First-principles data

V5B2As (space group I4/mcm)
functional: PBEsol
cell volume per atom: 11.0 Å^3/atom

NiZrSe5 (space group Cmcm)
functional: r2SCAN+rVV10
magnetization M: 0.00 μB/atom

AgSbS2 (space group P21/c)
functional: r2SCAN
shear modulus: 12 GPa
Young's modulus: 32 GPa

Ni4AgZn4Al (space group P4/m)
functional: r2SCAN+rVV10
bulk modulus K: 161 GPa